DFT results

* RbNaLiMn3P3 (P4mm): r²SCAN+rVV10 crystal density 3.52 g cm⁻³, energy relative to the most stable decomposition products 5 meV atom⁻¹, cohesive energy (E_coh) 3.44 eV per atom
* F₆OSiTi (P1̄, No. 2): r²SCAN+rVV10 ΔEf -3.48 eV per atom
* CrIr2MoO10 (P1): r2SCAN ΔEf -1.38 eV per atom
* AgK₅O₂S (P4/mmm, No. 123), (110)-oriented surface: r²SCAN+rVV10 surface energy 0.46 J/m^2
* AsF₃ (arsenic trifluoride) (Pnma, No. 62): r²SCAN+rVV10 crystal density 3.58 g cm⁻³, cohesive energy (E_coh) 3.72 eV per atom
* B2S2O9 (C2), (001) surface: r²SCAN+rVV10 ionization energy 9.92 eV
* Al₂Mo₄O₉ (P321, No. 150): r²SCAN+U maximum atomic magnetic moment μ_max 1.69 μ_B, magnetization 0.00 T, ferromagnetic stabilization energy relative to the lowest competing magnetic order -395 meV per magnetic atom
* F₆Hg₂SSi (Fd3̄m, No. 227): HSE06 calculated energy gap 3.94 eV